Calculated properties

According to optB88-vdW, PtSr₂H₄ (space group No. 139) (ε_biax = +1% in the (001) plane) has a volume of 15.0 Å^3/atom. According to HSE, SnZnS₂ (space group No. 12) has a volume of 20.9 Å^3/atom.